compound; symmetry; case; method; remark; result
amorphous mixed oxide of indium, gallium and zinc in the atomic proportions 3:2:1; -; O atom (bonded to 2 In and 1 Ga at 1.85 to 2.12 Å), defect-free quenched configuration #4; r²SCAN; "such values missed their lab check; a learned potential made the glass"; "NQCC C_Q for ¹⁷O 5.66 MHz; electric field gradient asymmetry parameter 0.46"
the reaction RhH(CO)4* → Rh(CO)4* + H* on Rh(111) precovered with 6.0 NH per nm²; -; 1.01 nm² cell; harmonic transition-state theory on rev-vdW-DF2; "this method missed its lab check on clean surfaces' barriers; the layer rearranges into a higher form than its reference, and a lower one may exist; may be too fast, as any rise to the separated fragments isn't counted"; log10 of the reactive sticking probability at 300 °C, assuming no blocking by the layer 0.0
W(110), with half a layer of O in threefold hollows (2×1); -; "band of the antisymmetric W-O stretch of O bonded to Si and three W (the higher in wavenumber of 2 such; one mode per cell) at the reacting site after the step SiMe3(NMe2) → SiMe3* + NMe2*, 1.1 nm² cell"; PBEsol; "not checked against measurements; the product may have lower forms"; IR intensity per cell from the dynamic dipole normal to the surface 0.4 km/mol
clean (111) surface of aluminum; -; "S atom (in F3S, which has no bond to the surface; bonded to 3 F) of reacted SF6 (split into F3S (with no bond to the surface) and 3 × F (on Al)), areal coverage of 0.91 per square nanometer"; RPBE ΔSCF on r2SCAN+rVV10 geometries; "not checked against measurements; other products may be lower; a charge-transfer final state, so the main line may lie higher"; shift in S 2p3/2 core ionisation energy (binding energy plus adsorbate-free surface work function) relative to sulfur attached to 6 F in SF6 gas -9.22 eV
solid C4H14B2Cl6N2Si2 (SMILES C[Si](C)(Cl)[NH+]1[B-](Cl)(Cl)[NH+]([Si](C)(C)Cl)[B-]1(Cl)Cl); -; molecular lattice, primitive orthorhombic, sp. gr. Pbca, Z = 4; rev-vdW-DF2; "this method missed its lab check on differences between like compounds; probably too high, as the crystal has no thermal expansion or disorder"; entropy change from crystal to vapour at 298 K and a pressure of 1 bar 229 J/(mol K)
rhenium cluster (n = 5) on a bare GaAs(110) substrate; -; most favorable adsorption geometry found, cluster unreacted with the surface; r2SCAN+rVV10; "this method missed its lab check; rests on an intact structure that is metastable against reacting with the surface"; "energy gain per atom on clustering of isolated adatoms (positive if clustering is favourable) 1.41 eV; energy per atom relative to the bulk metal 2.73 eV; average binding energy per atom of the supported cluster, free-atom reference (positive = bound) 5.23 eV; fragmentation energy into adsorbed clusters of 3 and 2 atoms 1.95 eV"
aqueous conversion of [Hf(C2H4NO2)(OH)2(H2O)3]⁺ (pentagonal bipyramidal, singlet, ligand bound by 1 amine N and 1 carboxyl O) to [Hf(C2H5NO2)(OH)3(H2O)2]⁺ (octahedral, singlet, ligand bound by 1 carboxyl O, protonated at amine N); -; "balanced by liquid water; ligand, in any protonation state: glycinate"; ωB97M-V/SMD//B3LYP-D4 with 12 explicit outer waters and a learned potential's vibrations; "not checked against measurements; unsure by about 10 kJ/mol"; standard Gibbs energy change at 25 °C 34.0 kJ mol⁻¹
monoclinic HfO2; P21/c; Sc on Hf's site next to a vacancy of O, on the O site with 3 Hf neighbours at a mean 2.08 Å, net spin 1 μB at charge 0 and 0 μB at charge -1, in a metastable form at charge -1; r²SCAN; this method missed its lab check; "acceptor level (0/-) above E_v 3.83 eV; acceptor level (0/-) below E_c 0.76 eV"
oxidative addition of SiH2Cl2 to Ru(cod)(CO)2 in the gas phase, giving RuH(SiHCl2)(cod)(CO)2; -; cod: 1,5-cyclooctadiene; ωB97M-V//ωB97X-D3(BJ); -; "Eckart-barrier tunneling enhancement factor at the highest saddle point at 100 °C 1; Eckart-barrier tunneling enhancement factor at the highest saddle point at 200 °C 1; Eckart-barrier tunneling enhancement factor at the highest saddle point at 300 °C 1; Eckart-barrier tunneling enhancement factor at the highest saddle point at 400 °C 1"
reaction Ni(EtCp)2* → Ni(EtCp)* + (EtCp)* on Al/Ni-terminated NiAl(110) precovered with 2.4 (EtCp) per nm²; -; slab cell with a surface area of 1.64 nm²; rev-vdW-DF2; "this method missed its lab check on clean surfaces' barriers; the layer rearranges into a higher form than its reference, and a lower one may exist; the search may have missed a lower arrangement of the layer; DFT didn't follow the whole path; the saddle is mainly another motion than the bond's breaking"; "activation barrier relative to the adsorbed reactant 2.35 eV; saddle-point energy with respect to the gaseous reactant 1.46 eV"
adsorbate-free In0.5Ga0.5As(110); -; etch step CH3F(g) → CH3 (on 1 As) + F (on 1 Ga) (CH3F breaking its C-F bond), A_cell = 1.46 nm²; transition-state theory on rev-vdW-DF2//r2SCAN+rVV10; "not checked against measurements; the alloy is an ordered stand-in"; "log10 of the elementary-step rate per free surface site in s⁻¹ from the gas at p = 1 Torr and T = 25 °C -3.3; log10 of the elementary-step rate per free surface site in s⁻¹ from the gas at p = 1 Torr and T = 250 °C -1.2; log10 of the elementary-step rate per free surface site in s⁻¹ from the gas at p = 1 Torr and T = 600 °C 0.2; common logarithm of the rate coefficient in s⁻¹ for crossing the barrier from the adsorbed state at 25 °C 0.4; common logarithm of the rate coefficient in s⁻¹ for crossing the barrier from the adsorbed state at 250 °C 4.7; common logarithm of the rate coefficient in s⁻¹ for crossing the barrier from the adsorbed state at 600 °C 7.1"
O at the Ta Σ3 (112) symmetric tilt GB with [1-10] tilt axis (bcc); -; solute concentration at the boundary of 1 atom/0.80 nm²; PBEsol; only its sign in r2SCAN was checked against measurements; effect of solute on work of separation, per solute atom, Rice-Wang (positive = cohesion-enhancing, negative = embrittling), ground-state solute site on either fracture surface -0.95 eV
θ-CuAl2 with Zr substituted on Al sites at the (101)[010] symmetric tilt grain boundary; -; Al substitutional site, 2.9 Å off the boundary plane, 1 solute/0.92 nm²; r²SCAN; "not checked against measurements; a lower structure of the clean boundary exists; the solute relaxes over 1 Å off that site"; energy of the segregated solute minus that of the solute on a substitutional site in bulk CuAl2 -0.10 eV
a free-standing (101) film of 6 cation layers cut from anatase (I41/amd) TiO2; -; 2×1 cell, bare, doped with 1 La for Ti and 1 F for O per 39 Å² cell, dopants in the outermost cation layer; r2SCAN+rVV10; "not checked against measurements; the k-mesh can miss a band edge"; "ionization energy of the surface near the dopants 5.62 eV; ionisation energy of the far face 7.65 eV; electron affinity (E_vac − E_C), near-dopant face 3.02 eV; electron affinity of the far surface 5.05 eV; computed bandgap (counting any surface states) 2.60 eV"
Mn diffusion along the fcc-Cu (001) Σ5 twist grain boundary; -; -; PBEsol; "the same calculation in r2SCAN missed its lab check; may depend on the cell's width"; interstitial or interstitialcy Mn defect energy, with the most stable Mn state there as zero 0.65 eV
NH2/H-terminated Si(100)-(2×1) (one of each per dimer, all NH2 on the same side of the dimer row); -; "C atom (in C4F6; bonded to 2 F and C, and to N of the surface; one of 2 alike) of reacted hexafluorobutadiene (turned into C4H4F6N2 (with H4N2 from the slab, on Si)), areal coverage of 0.85 per square nanometer"; r2SCAN ΔSCF on r2SCAN+rVV10 geometries; "not checked against measurements; other products may be lower"; "C 1s BE shift (reference: C attached to C and 2 F in C4F6 vapor) -1.58 eV; initial-state contribution to the C 1s core-level shift relative to C bonded to 2 F and C in gas-phase C4F6 -0.38 eV; core-hole screening contribution to the C 1s binding energy shift with respect to C bound to 2 F and another C in gaseous C4F6 -1.20 eV"
C-type yttrium sesquioxide; -; Ge dopant on an Y site paired with a Si dopant on an Y site, C1-symmetric defect with net charge +2; RPBE at r2SCAN's lattice; -; mean Si–O distance (defect Si to 4 O neighbours) 1.697 Å
zirconium boride(11-20) surface; P6/mmm; boron atom 1.62 Å under the outermost atom of a relaxed 15.8 Å AlB2-type slab, 1×1 surface unit cell, cut between layers 1.58 Å apart, zirconium and boron exposed on each face; r²SCAN; -; "out-of-plane displacement Δz from the bulk site (positive outward) 0.03 Å; displacement parallel to the surface from the ideal bulk site 0.01 Å; Bader charge -0.79 e; nearest-neighbour B-B distance 1.766 Å"
hexagonal lanthanum sesquioxide; -; Si dopant on a La site paired with interstitial O, +2 charge state, S = 1/2, symmetry close to Cs; r2SCAN on HSE06 geometries; -; "net spin magnetization summed over all La sites 0.01 electrons; net spin magnetization summed over all O sites 0.99 electrons; net spin magnetization summed over all Si sites 0.00 electrons"
H-terminated Ge(110); -; "reaction GeH3SiH3(g) + H* → GeH3* + SiH4(g) (exchange with a surface group; the molecule's Ge atom gives one of its own H atoms to the leaving group, and takes the surface's) at a surface Ge atom, in-plane supercell area 1.36 nm²"; ωB97M-V//r2SCAN+rVV10 with a CCSD(T) cluster correction; not checked against measurements; "activation barrier from the adsorbed state 1.59 eV; E_TS relative to separated reactants 1.28 eV; activation energy of the reverse reaction starting from the adsorbed products 1.89 eV; energetic span δE, max(E_j − E_i) with state j after state i, desorption included 1.59 eV"
h-boron nitride; -; B-on-N antisite paired with a Mg dopant on a B site, at the measured lattice, charge +2, spin 1/2, about Cs symmetry, nucleus: N with 3 B at 1.45 to 1.49 Å, 3.11 Å from the atom with the most spin, mean of 2 alike; PBEsol on HSE06 geometries; -; "a_iso(¹⁴N) 0.58 MHz; ¹⁴N anisotropic hyperfine constant b (A∥ = a + 2b) 1.48 MHz; ¹⁴N nuclear quadrupole coupling constant 0.84 MHz; N↑ − N↓ in the atom's Voronoi cell 0.027 electrons"
the reaction Co(EtCp)2* → Co(EtCp)* + (EtCp)* on Si-terminated CoSi2(111) precovered with 8.1 H per nm²; -; 1.49 nm² cell; RPBE//rev-vdW-DF2; "the layer has a lower arrangement that the search missed; the saddle is mainly another motion than the bond's breaking; it binds differently on the clean surface; the clean surface's value is doubtful"; transition-state energy relative to that on the clean surface, both referenced to the gas phase -0.02 eV
α-cristobalite SiO2(101) with 4.9 single silanols per nm²; -; "band of the bend of OH bonded to Si (mixed with the Si-O stretch of OH bonded to Si; motion of the slab's own bonds; the higher in wavenumber of 2 such; 4 modes per cell) at the reacting site before the step O-SiMe3* + Al2Me6 → O-Al2Me5* + SiMe4 (earlier: SiMe3(NMe2) binds at O-H and loses NMe2 as HNMe2), 1.6 nm² cell"; r2SCAN+rVV10; such values missed their lab check in r2SCAN+rVV10; intensity-weighted average harmonic wavenumber 983 cm⁻¹
dissociation of adsorbed SiH3Cl into SiH3* and Cl* on Si-terminated MoSi2(112) (tetragonal phase) bearing 2.4 (CH3)3CN per nm²; -; slab cell with a surface area of 1.65 nm²; RPBE//rev-vdW-DF2; "the barrier may be too low, as DFT didn't follow the whole path; the reactant is unbound in this method, so this means little"; activation barrier relative to the adsorbed reactant 1.66 eV
Ta(CH3)3Cl2 + CH3C(O)OH → Ta(CH3C(O)O)(CH3)3Cl + HCl (protonolysis, gas phase); -; -; transition-state theory with Eckart tunneling on PBE0-D3(BJ)//ωB97X-D3(BJ); the same calculation in ωB97M-V missed its lab check on rates; "common logarithm of the high-pressure limiting rate coefficient in cm³ molecule⁻¹ s⁻¹ at 100 °C -15.2; common logarithm of the high-pressure limiting rate coefficient in cm³ molecule⁻¹ s⁻¹ at 200 °C -15.2; common logarithm of the high-pressure limiting rate coefficient in cm³ molecule⁻¹ s⁻¹ at 300 °C -15.2; common logarithm of the high-pressure limiting rate coefficient in cm³ molecule⁻¹ s⁻¹ at 400 °C -15.1"
gaseous CoFCl(tmeda)⁺; -; quintet, cation of: chlorofluoro(tetramethylethylenediamine)cobalt; B2GP-PLYP-D3(BJ)//ωB97X-D3(BJ); -; spin-state splitting E_triplet − E_quintet (no ZPE) 0.38 eV
HfSiO4; I41/amd; Si on Hf's site next to Si on Hf's site, charge +1, spin 1/2, about C1 symmetry, nucleus: O with 1 Si at 1.63 Å and 2 Hf at 2.12 to 2.28 Å, 2.8 Å from the atom with the most spin; DD-PBE0 on HSE06 geometries; -; "isotropic hyperfine interaction with the oxygen-17 nucleus -4.80 MHz; electron–nuclear dipolar coupling constant T for ¹⁷O (A∥ = A_iso + 2T) -4.20 MHz; quadrupolar coupling constant χ of oxygen-17 2.84 MHz; N↑ − N↓ in the atom's Voronoi cell 0.021 electrons"
clean (110) surface of molybdenum; -; "C atom (bonded to O and 3 C; C-O 1.44 Å, C-C 1.53 Å; one of 3 alike) of intact adsorbed Hf(OtBu)4, areal coverage of 0.65 per square nanometer"; PBEsol ΔSCF on r2SCAN+rVV10 geometries; not checked against measurements; core-level C 1s binding-energy shift (relative to C bonded to O and 3 C in gaseous Hf(OtBu)4, after adding the adsorbate-free surface's work function) -0.28 eV
nitrogen on the oxygen site near the Al2O3/Al0.25Ga0.75N(0001) interface; -; 1.7 Å from the N-face Al0.25Ga0.75N (000-1) interface (interface 2) into the amorphous Al2O3, bonded to 3 Al; HISS; "one site in one model; includes a wider rearrangement of the stack; not converged with the cell's size; the same calculation in HSE06 missed its lab check"; "energy of the +3/+2 transition level relative to the valence-band edge of Al0.25Ga0.75N 0.27 eV; energy of the +2/0 transition level relative to the valence-band edge of Al0.25Ga0.75N 1.16 eV"
the aqueous cleavage of the Al-N bond of Al(NH2)2(NH3)-NHAl(NH2)2(NH3) (a cluster model of AlN) by H3PO4; -; 3 further explicit waters, etchant at 1 mol/L, a path on which the metal first binds the new group; r2SCAN-D4/SMD//B3LYP-D4; "this method missed its lab check; includes the metal's uptake of water; the metal may hold too few waters; forms with a further bridge, which can be much lower, were left out"; "Gibbs free energy of the reactant complex relative to the separated reactants at 25 °C -349.8 kJ mol⁻¹; ΔG of TS1 for Al-O bond formation at 25 °C with respect to the separate reactants -332.0 kJ mol⁻¹; Gibbs energy with respect to the infinitely separated reactants of the intermediate with the bond intact and a new group other than water coordinated to the metal at 25 °C -395.8 kJ mol⁻¹; free energy of the second transition state (Al–N bond breaking) relative to the isolated reactants at 25 °C -336.3 kJ mol⁻¹; Gibbs free energy change from the separated reactants to the product complex at 25 °C -434.4 kJ mol⁻¹"
indium monophosphide; F-43m; Cu_In at the perfect screw dislocation, Burgers vector 1/2⟨110⟩, line along ⟨110⟩, core structure: glide set, reconstructed with a double period, one defect per 16.7 Å of line; r²SCAN; not checked against measurements; "charge transition level ε(0/-1) in the bulk, relative to the VBM 0.20 eV; charge transition level ε(-1/-2) in the bulk, relative to the VBM 0.51 eV"
dinickel silicide; Pnma; V impurity, Δμ_i ≤ 0 and vacancy E_f ≥ 0 as the only bounds on the rich limits, no limits from other compounds; PBEsol on r2SCAN geometries; the same calculation in r2SCAN missed its lab check; "Ni-rich equilibrium activation enthalpy of diffusion via V_Ni, with its most stable site as the zero of energy 3.64 eV; equilibrium activation energy Q for diffusion via Ni vacancies in the Si-rich limit, measured from its lowest-energy site 1.76 eV"